Calculated properties

PBE+D3(BJ) gives pyrite-type RuS₂ (P1 starting geometry) an E − E_pyrite of 0.000 meV per atom.

HSE06@PBE gives monoclinic O₁₀SbTa₃ (Pm) (-1.6% [100] uniaxial strain) a calculated band-gap energy of 3.58 eV.

PBE predicts that cubic C₃Ge₅ (P-43m) (fixed Si₅C₃ cell) has a density of states within about 0.2 eV of the Fermi energy of 0.063 states/eV per atom.

PBEsol gives hexagonal Co2Ge (P63/mmc) (at 5 GPa) an average volume per atom of 10.9 A^3/atom.

PBEsol predicts that orthorhombic Al₂PtTi (Pmc2₁) has an average volume per atom of 15.1 A^3/atom.

PBEsol predicts that W3NbGeSi7 (Cm) has a density of states within about 0.4 eV of the Fermi energy of 0.223 states/eV per atom.

LDA predicts that B31 NiSi (under biaxial strain of -0.8% in the (001) plane) has a density of states within about 0.2 eV of the Fermi energy of 0.275 states/eV per atom.

optB88-vdW predicts that trigonal AlBNSb (P3m1) (remark: doubtful) has a Fermi velocity averaged over the Fermi surface of 9.049 10⁵ m/s.

PBE gives rhombohedral In₂N₄ScY (R-3m) a calculated band-gap energy of 1.09 eV.

PBE predicts that Ti2Nb3N5 (R-3m) has a stiffness matrix element C33 of 441.2 GPa, a stiffness matrix element C44 of 200.7 GPa, a Poisson's ratio (Voigt–Reuss–Hill average) of 0.284, a polycrystalline longitudinal elastic wave velocity v_l of 8.306 km/s, a transverse sound velocity v_t of the polycrystalline aggregate of 4.564 km/s and a θ_D^el of 695.8 K.

PET-OMAD-S (machine-learned potential) gives Cs4PbCl6 (R-3c) (-2.4% biaxial strain in the (11-20) plane) an E_strained − E_unstrained of 3.566 meV per atom and a mean biaxial stress (tension positive) of -0.670 GPa.

PBEsol predicts that monoclinic Nb₃Se₈Ta (P2/m) (under biaxial strain of +0.5% in the (100) plane) has a density of states within about 0.4 eV of the Fermi energy of 0.643 states/eV per atom, an E_strained − E_unstrained of 0.418 meV per atom and a mean biaxial stress (tension positive) of 0.747 GPa.